First-principles data

Q: What does RPBE give for a pristine Si-O bond near the interface of a monoclinic HfO₂(001) layer on amorphous SiO₂ (0.6 Å into the amorphous SiO2 from interface 1, total charge 0, reaction: Si-O + HCl → Si-Cl + H-O) (remark: one path at one site in one model; the bonds that change differ from those named; an end point may not be fully relaxed; not checked against measurements)?
A: The energy of the initial state relative to the neutral site alone and HCl in the gas is 0.57 eV, the energy of the transition state relative to the neutral site alone and HCl in the gas is 2.76 eV and the energy of the final state relative to the neutral site alone and HCl in the gas is 1.84 eV.

Q: What does r2SCAN meta-GGA give for a normal As-As bond close to the interface between Al₂O₃ and the As-terminated In₀.₅Ga₀.₅As(001) surface (1.2 Å into the In0.5Ga0.5As from interface 1, the upper As-terminated (001) face of In0.5Ga0.5As against Al2O3, total charge 0, reaction: among the atoms of As-As + HCl, a step that breaks As-As and As-H and forms As-As and As-H) (remark: one path at one site in one model; not checked against measurements)?
A: The energy of the initial state relative to the neutral site alone and HCl in the gas is -0.85 eV and the energy of the final state relative to the neutral site alone and HCl in the gas is -1.63 eV.

Task: estimate the HISS result for an O vacancy near the interface of SiO2 on Si(001) (5.9 Å into the amorphous SiO2 from interface 1, total charge 0, reaction: Si-Si + HCl → Si-Cl + H-Si) (remark: one path at one site in one model; an end point may not be fully relaxed; may include a change elsewhere in the stack; not checked against measurements).
Answer: energy of the initial state relative to the neutral site alone and HCl in the gas 0.52 eV, energy of the transition state relative to the neutral site alone and HCl in the gas 2.64 eV and energy of the final state relative to the neutral site alone and HCl in the gas 0.94 eV